monoclinic C4H12N12Na2O6 [C2/m, #12], holes / HSE06 + SOC / highest power factor normalised by the relaxation time at 300 K: 9.7 ×10¹⁰ W/(m K² s) / highest power factor normalised by the relaxation time at 600 K: 8.9 ×10¹⁰ W/(m K² s) / highest power factor normalised by the relaxation time at 900 K: 8.2 ×10¹⁰ W/(m K² s)
orthorhombic La2MgZnS5 [Cmc21, #36], holes / HSE06 + SOC / highest power factor normalised by the relaxation time at 900 K: 28 ×10¹⁰ W/(m K² s)
orthorhombic rubidium calcium bromide (RbCaBr3) [Pnma, #62], electrons / r2SCAN + SOC / highest power factor normalised by the relaxation time at 600 K: 32 ×10¹⁰ W/(m K² s) / highest power factor normalised by the relaxation time at 900 K: 41 ×10¹⁰ W/(m K² s)
W3MoTe6Se2 [P3m1], holes / HSE06 + SOC / maximum S²σ/τ at 900 K for abs(S) ≥ 100 μV/K: 8.8 ×10¹⁰ W/(m K² s)
tetragonal BaCa2BiAs [P4mm, #99], electrons / HSE06 + SOC / maximum S²σ/τ at 300 K for abs(S) ≥ 100 μV/K: 1.9 ×10¹⁰ W/(m K² s) / maximum S²σ/τ at 600 K for abs(S) ≥ 100 μV/K: 11 ×10¹⁰ W/(m K² s) / maximum S²σ/τ at 900 K for abs(S) ≥ 100 μV/K: 35 ×10¹⁰ W/(m K² s)
trigonal In4Sb2S9 [P-3c1, #165], electrons / HSE06 + SOC / highest power factor normalised by the relaxation time at 300 K: 18 ×10¹⁰ W/(m K² s) / highest power factor normalised by the relaxation time at 600 K: 37 ×10¹⁰ W/(m K² s) / highest power factor normalised by the relaxation time at 900 K: 52 ×10¹⁰ W/(m K² s)
tetragonal Cs2(N3)Br [P4/mbm, #127], electrons / HSE06 + SOC / maximum S²σ/τ at 300 K for abs(S) ≥ 100 μV/K: 6.7 ×10¹⁰ W/(m K² s)
monoclinic La2YScS6 [P21/c, #14], holes / r2SCAN + SOC / maximum S²σ/τ at 600 K for abs(S) ≥ 100 μV/K: 14 ×10¹⁰ W/(m K² s)